amorphous InGaZnO4 of low density (5.53 g/cm³), O atom (bonded to 1 In and 2 Ga; 3.67 Å from the defect) at interstitial H (charge -1; as a hydroxyl; nearest metals Ga at 2.4 Å, Ga at 2.5 Å, Zn at 2.5 Å, Zn at 2.7 Å and In at 2.9 Å)
functional: LAK on r2SCAN geometries
remark: such values missed their lab check; a learned potential made the glass; metals trap two of the electrons, and in HSE06 such forms are almost never as stable as charge +1; includes a lasting rearrangement of the glass
¹⁷O quadrupolar coupling constant C_Q: 5.01 MHz